Computed values

crystal; symmetry; system; theory; remark; calculated electronic band gap [eV]; lab value
arsenic triselenide (As2Se3); #12; -; r²SCAN+D3(BJ); -; 0.76; As2Se3 (amorphous): optical gap = 1.8 eV (300 K, optical absorption)
Ir2B3; #194; -; PBEsol; -; 0.00; -
RhPt3; #69; -; HSE06; -; 0.00; -
MgSn4Te5(11-20) slab; #166; 6.6-Å-thick slab; r2SCAN; doubtful: the gap is so narrow that the bands may be crossed or inverted; 0.08; -